Computed values

Compound & Symmetry & System & Theory & Remark & Shortest nearest-neighbor distance [Å] \\
\hline
K2Sn3Te5 & C2/m & - & HSE06 & - & 2.830 \\
Ga4NP2As & Cm & - & r²SCAN & - & 1.971 \\
Ga2Ge2O7 & P21/c & - & HSE06 & - & 1.712 \\
CoAg3Cu2 & C2/m & - & r²SCAN & - & 2.496 \\
Ti2VPd8 & C2/m & - & PBEsol & - & 2.606 \\
Mn2Fe3Co2 & C2/m & - & r²SCAN & - & 2.408 \\
Cd4S3Te & Cm & - & HSE06 & - & 2.543 \\
Ni7Cu3 & C2/m & - & r²SCAN & - & 2.452 \\
La3Pt4Ge2 & C2/m & - & r²SCAN & - & 2.453 \\
Pt7Sn3 & C2/m & - & PBEsol & - & 2.713 \\
SrAgVTe3 & P21/m & - & PBEsol & - & 2.724 \\
body-centered cubic vanadium & - & (0001) face, 10.6 Å film & r²SCAN & doubtful & 2.268 \\
Ga4BNP4 & Cm & - & HSE06 & - & 1.549 \\
LaPtGe3 & P2/m & - & r²SCAN & - & 2.448 \\
AuAsTe & C2/m & - & r²SCAN & - & 2.489 \\
ScMo5 & C2/m & - & r²SCAN & - & 2.634 \\
Ti6CN3 & P21/m & - & r²SCAN & - & 2.020 \\
PdAuAg4 & C2/m & - & r²SCAN & - & 2.826 \\
FeBi2F8 & C2/m & - & HSE06 & - & 2.004 \\
Au4Cu2Zn3 & C2/m & - & r²SCAN & - & 2.640 \\
Au6Ag5Ge & C2/m & - & r²SCAN & - & 2.896 \\
GeSiN2O & Cc & - & HSE06 & - & 1.620 \\
Sc5Ga2N7 & C2/m & - & HSE06 & - & 2.084 \\
CuIrS2 & C2/m & - & HSE06 & - & 2.194 \\
inverse trirutile Cr2TeO6 & - & (001) face, 13.7 Å film & HSE06 & doubtful: the cell's symmetry or starting geometry may have kept it from a lower structure & 1.577 \\
Co2Pt & C2/m & - & PBEsol & - & 2.514 \\
CaMg2Zn9 & C2/m & - & r²SCAN & - & 2.554 \\
Sc3Te2S2 & C2/m & - & r²SCAN & - & 2.627 \\
Sc4NS & C2/m & - & r²SCAN & - & 2.228 \\
Sr3Mg2Al4 & C2/m & - & PBEsol & - & 2.724 \\
Co2PtNi8 & C2/m & - & r²SCAN & - & 2.429 \\
Cs2HOCl & P21/m & - & HSE06 & - & 0.961 \\